First-principles data

Cd2Si2As3P (space group #5) (evaluated at temperature T = 300 K) was studied in r2SCAN, where its phonon frequency below which 50% of the heat is carried for a grain size of 100 nm equals 48 cm⁻¹ and its phonon frequency below which 90% of the heat is carried for a grain size of 100 nm equals 146 cm⁻¹.

Within r2SCAN, V4MnSe8 (space group #216) (evaluated at temperature T = 600 K) is found to have a phonon frequency below which 50% of the heat is carried for a grain size of 100 nm of 48 cm⁻¹ and a phonon frequency below which 90% of the heat is carried for a grain size of 100 nm of 88 cm⁻¹.

Sc2Ba3O6 (space group #139) (evaluated at temperature T = 600 K) was studied in r2SCAN, where its phonon frequency below which 50% of the heat is carried for a grain size of 100 nm equals 75 cm⁻¹ and its phonon frequency below which 90% of the heat is carried for a grain size of 100 nm equals 349 cm⁻¹.

Within r2SCAN, Gd2OSeF2 (space group #176) (evaluated at temperature T = 600 K) is found to have a phonon frequency below which 50% of the heat is carried for a grain size of 100 nm of 59 cm⁻¹ and a phonon frequency below which 90% of the heat is carried for a grain size of 100 nm of 142 cm⁻¹.